{"compound": "bare Si0.25Ge0.75(001)-2×1 surface, epitaxially strained to silicon (−3.0%)", "system": "reaction PH3(g) → PH2* + H* (dissociative adsorption) at the two atoms of one dimer (bare Si and bare Si), A = 2.36 nm² per surface cell", "method": "HSE06-D3(BJ)//r2SCAN+rVV10", "remark": "not checked against measurements; one random arrangement of the alloy", "adsorption energy before reaction, E(adsorbed) − E(separated) [eV]": -1.34, "ΔE_rxn from the separated reactants to the product [eV]": -2.34}
{"compound": "Si(111), with one H on each top Si atom", "system": "etch step (*Si)GeH3 + H2O(g) → *SiH + GeH3(OH)(g) (H2O breaking the last Ge-Si back bond), 1.15 nm² cell", "method": "r2SCAN+rVV10", "remark": "not checked against measurements", "E_ads = E(surface + reactant) − E(surface) − E(reactant) [eV]": -0.12, "ΔE (separated reactants → separated products) [eV]": 0.38, "reaction energy ΔEr (free reactants to adsorbed products, desorption excluded) [eV]": 0.18, "E_des of the gaseous product [eV]": 0.20}
{"compound": "hydrogen-terminated 4H-SiC(000-1) surface", "system": "reaction Al(CH3)3(g) + H* → Al(CH3)2* + CH4(g) (exchange with a surface group; the two bonds swap partners) at a surface C atom, in-plane supercell area of 0.98 nm²", "method": "r2SCAN+rVV10", "remark": "not checked against measurements", "E(pre-reaction complex) − E(surface) − E(gas-phase reactant) [eV]": -0.46, "ΔE_rxn (separated reactants → separated products) [eV]": -0.70, "energy of reaction with all products still adsorbed, relative to the isolated reactants [eV]": -0.86, "ΔE_des (gaseous product) [eV]": 0.16}
{"compound": "OH-functionalized amorphous InGaZnO4 (6.9 groups/nm²)", "system": "reaction O-GaCl2* + H2O → O-GaCl(OH)* + HCl (co-reactant's ligand exchange; following O-H* + GaCl3 → O-GaCl2* + HCl; the grafted Ga is bonded to one O and one OH of the surface), in-plane supercell area of 1.16 nm²", "method": "RPBE//r2SCAN+rVV10", "remark": "not checked against measurements; one patch of a glass that a learned potential made", "E(pre-reaction complex) − E(surface) − E(gas-phase reactant) [eV]": -0.22, "ΔE_rxn (separated reactants → separated products) [eV]": 0.66, "reaction energy ΔE at the best site sampled, with reactants and products at infinite separation [eV]": 0.53, "energy of reaction with all products still adsorbed, relative to the isolated reactants [eV]": 0.67, "ΔE_des (gaseous product) [eV]": -0.01}
{"compound": "Si0.5Ge0.5(100)-(2×1):H surface (one H per dimer atom)", "system": "reaction Si-H* + WF6 → Si-WF5* + HF (ligand exchange on a hydrogen-ended surface), A = 1.22 nm² per surface cell", "method": "rev-vdW-DF2//r2SCAN+rVV10", "remark": "not checked against measurements; one random arrangement of the alloy", "adsorption energy before reaction, E(adsorbed) − E(separated) [eV]": -0.30, "ΔE_rxn from the separated reactants to the separated products [eV]": 0.99, "E(adsorbed products) − E(separated reactants), before desorption [eV]": 0.88, "energy required to desorb the gaseous product [eV]": 0.11}
{"compound": "NH2/NH-terminated β-Si3N4(0001) (6.0 NH2/nm², 6.0 NH/nm²)", "system": "etch step (*N)2(*NH)SiH + H2O(g) → (*N)2SiH(OH)···*NH2 (H2O adding across the Si-N back bond (to *NH)), simulation cell of 1.50 nm²", "method": "r2SCAN+rVV10", "remark": "not checked against measurements", "E_ads = E(surface + reactant) − E(surface) − E(reactant) [eV]": -0.45, "reaction energy ΔEr (product relative to isolated reactants) [eV]": 0.44}
{"compound": "α-quartz SiO2(0001) surface with 9.7 geminal OH groups per nm²", "system": "etch step (*O)2SiF2 + CHF3(g) → (*O)SiF3 + *OCHF2 (CHF3 breaking the Si-O back bond), simulation cell of 1.44 nm²", "method": "HSE06-D3(BJ)//r2SCAN+rVV10 with a CCSD(T) cluster correction", "remark": "not checked against measurements", "E_ads = E(surface + reactant) − E(surface) − E(reactant) [eV]": -0.29, "reaction energy ΔEr (product relative to isolated reactants) [eV]": 1.62}
{"compound": "Pt(111), with a quarter layer of O in fcc hollows (2×2)", "system": "reaction Ru(dmbd)(CO)3 → C9H9O3Ru* + H* (dissociative adsorption; dmbd = 2,3-dimethylbutadiene), A = 1.07 nm² per surface cell", "method": "rev-vdW-DF2//r2SCAN+rVV10", "remark": "not checked against measurements", "adsorption energy before reaction, E(adsorbed) − E(separated) [eV]": -1.23}
{"compound": "clean (100) facet of MgO", "system": "etch step *Mg + *OH + HCl(g) → *Mg-Cl + H2O(g) (HCl turning OH into H2O; once the site has reacted with 1 HCl), simulation cell of 1.41 nm²", "method": "rev-vdW-DF2//r2SCAN+rVV10", "remark": "not checked against measurements", "E_ads = E(surface + reactant) − E(surface) − E(reactant) [eV]": -0.68, "ΔE (separated reactants → separated products) [eV]": 0.58}
{"compound": "hydroxylated α-Al2O3(0001) surface (15.3 bridging OH nm⁻²)", "system": "reaction (O)2AlEt* + H2O → (O)2Al(OH)* + C2H6 (co-reactant's ligand exchange; following O-H* + AlEt3 → O-AlEt2* + C2H6 and then O-H* + O-AlEt2* → (O)2AlEt* + C2H6; the grafted Al is bonded to one Al, two O and one OH of the surface), A = 1.37 nm² per surface cell", "method": "ωB97M-V//r2SCAN+rVV10", "remark": "not checked against measurements", "adsorption energy before reaction, E(adsorbed) − E(separated) [eV]": -0.63, "ΔE_rxn from the separated reactants to the separated products [eV]": -0.93, "overall reaction energy at the best site found, separated reactants to separated products [eV]": -1.41, "E(adsorbed products) − E(separated reactants), before desorption [eV]": -1.23, "energy required to desorb the gaseous product [eV]": 0.30}
{"compound": "bare (101)-oriented anatase TiO2 surface", "system": "etch step CH2F2(g) → CH2F (on 1 O and 1 Ti) + F (on 1 Ti) (CH2F2 breaking its C-F bond), simulation cell of 1.16 nm²", "method": "RPBE//r2SCAN+rVV10", "remark": "not checked against measurements", "E_ads = E(surface + reactant) − E(surface) − E(reactant) [eV]": 0.05, "reaction energy ΔEr (product relative to isolated reactants) [eV]": -0.47}
{"compound": "hydroxylated h-La2O3(0001) with 10.0 OH/nm²", "system": "reaction O-H* + AlCl3 → O-AlCl2* + HCl (first ligand exchange), A = 1.20 nm² per surface cell", "method": "HSE06-D3(BJ)//r2SCAN+rVV10", "remark": "not checked against measurements", "adsorption energy before reaction, E(adsorbed) − E(separated) [eV]": -3.82, "ΔE_rxn from the separated reactants to the separated products [eV]": -2.61, "E(adsorbed products) − E(separated reactants), before desorption [eV]": -3.13, "energy required to desorb the gaseous product [eV]": 0.51}